First-principles data

Calculations on the reaction ZrCp(NMe2)3 → Zr(C5H5)(NMe2)2* + NMe2* (ZrCp(NMe2)3 = (cyclopentadienyl)tris(dimethylamido)zirconium) on bare W(110) (1.13 nm² cell) with RPBE//r²SCAN+rVV10 (remark: r2SCAN+rVV10 missed its lab check on barriers; crowded by its periodic images) yield a transition-state energy (relative to the separated reactants) of 0.71 eV.
Calculations on the reaction O-H* + Hf(NMe2)4 → O-Hf(NMe2)3* + HNMe2 (Hf(NMe2)4 = tetrakis(dimethylamido)hafnium) at a full inhibitor layer of trimethoxy(phenyl)silane (bound by SiPh(OMe)3 + H* → SiC8H11O2* + CH4O; 2.5 per nm²) on amorphous HfO2 with 6.7×10¹⁴ OH/cm² (surface cell area 1.19 nm²) with rev-vdW-DF2//r²SCAN+rVV10 (remark: not checked against measurements; from a constrained structure, not a true saddle; one patch of a glass that a learned potential made) yield a transition-state energy (relative to the separated reactants) of 3.90 eV, an activation barrier (from the adsorbed state) of 4.61 eV and a shift of the transition-state energy by the inhibitor (inhibited less uninhibited surface, each at its best site) of 5.57 eV.
With ωB97M-V//r²SCAN+rVV10, we obtain for the reaction O-H* + HfCl4 → O-HfCl3* + HCl at a full inhibitor layer of 1,3-diisopropylimidazol-2-ylidene (bound by IiPr + H* → C9H17N2*; 0.7 per nm²) on amorphous SiO2 with 4.1×10¹⁴ OH/cm² (surface cell area 1.45 nm²) (remark: not checked against measurements; one patch of a glass that a learned potential made; the slab has a lower form) a transition-state energy (relative to the separated reactants) of -1.44 eV, an activation barrier (from the adsorbed state) of 1.24 eV, a shift of the transition-state energy by the inhibitor (inhibited less uninhibited surface, each at its best site) of -0.73 eV, a reaction energy (from the separated reactants to the adsorbed products) of -2.34 eV and a reaction energy (from the separated reactants to the separated products) of -2.01 eV.
With ωB97M-V//r²SCAN+rVV10, we obtain for the reaction N-H* + MoO2Cl2 → N-MoO2Cl* + HCl at a full inhibitor layer of butanoic acid (bound by nPrCOOH + NH2* → C4H7O2* + NH3; 4.3 per nm²), less one molecule per cell, on amorphous Si3N4 with 4.3 NH2 and 4.3 NH per 100 Å² of surface (surface cell area 1.16 nm²) (remark: not checked against measurements; its edge-sharing tetrahedra may be unusually reactive; one patch of a glass that a learned potential made; the slab has a lower form) a transition-state energy (relative to the separated reactants) of 0.63 eV, an activation barrier (from the adsorbed state) of 1.51 eV, a reaction energy (from the separated reactants to the adsorbed products) of 0.19 eV and a reaction energy (from the separated reactants to the separated products) of 0.43 eV.
With rev-vdW-DF2//r²SCAN+rVV10, we obtain for the reaction RuO3(OH)* + H2 → RuHO3* + H2O on TiN(111), with a full layer of O in the places of the next N, and H on one O in three, carrying the product of O-H* + RuO4 → O* and (RuO4·H)* (surface cell area 0.93 nm²) (remark: not checked against measurements; a higher saddle may lie on the way; the reference surface relaxed to a lower form) a transition-state energy (relative to the separated reactants) of 0.17 eV.
With optB88-vdW//r²SCAN+rVV10, we obtain for the reaction O-H* + Si(nPr)Cl3 → O-Si(nPr)Cl2* + HCl (Si(nPr)Cl3 = trichloro(propyl)silane) on amorphous Al2O3 with 7.2×10¹⁴ OH/cm² (surface cell area 1.11 nm²) (remark: r2SCAN+rVV10 missed its lab check on barriers; one patch of a glass that a learned potential made; other bonds change too; the slab has a lower form) a transition-state energy (relative to the separated reactants) of -0.78 eV.
With rev-vdW-DF2//r²SCAN+rVV10, we obtain for the reaction Ru(PhEt)(Et-chd) → Ru(PhEt)* + Et-chd* (Ru(PhEt)(Et-chd) = (1-ethyl-1,4-cyclohexadiene)(ethylbenzene)ruthenium) at a full inhibitor layer of ethanol (bound by EtOH → C2H5O* + ½ H2; 5.7 per nm²) on clean Ru(0001) surface (surface cell area 1.57 nm²) (remark: not checked against measurements; from a constrained structure, not a true saddle; the inhibitors move aside, over an unknown barrier) a transition-state energy (relative to the separated reactants) of 4.75 eV, an activation barrier (from the adsorbed state) of 5.41 eV and a shift of the transition-state energy by the inhibitor (inhibited less uninhibited surface, each at its best site) of 6.41 eV.
Calculations on the reaction [C4H9S]* + AlCl3 → Cl* + [C4H9S]AlCl2* at a full inhibitor layer of butanethiol (bound by BuSH → C4H9S* + ½ H2; 6.1 per nm²), less one molecule per cell, on clean Cu(111) surface (surface cell area 1.48 nm²) with r²SCAN+rVV10 (remark: not checked against measurements; the top may be a constrained point on the way into the layer) yield a transition-state energy (relative to the separated reactants) of -0.32 eV.
With r²SCAN+rVV10, we obtain for the reaction Si-O + HF → Si-F + H-O of one molecule with one Si-O bond in fluorosilicate glass (SiOF) with 7% F (modelled as Si36F8O68) (at one 1.62 Å bond picked as typical, with the attacked Si bonded to 4 O, and the leaving O to 2 Si at an angle of 150° to the bond) (remark: barely checked against measurements; the glass is a bond-switching model; probably about 0.2 eV too low, to judge by coupled cluster on molecules) a transition-state energy (relative to the free gas and the empty glass) of 0.98 eV and an activation barrier (from the molecule's lowest state beside the bond) of 1.35 eV.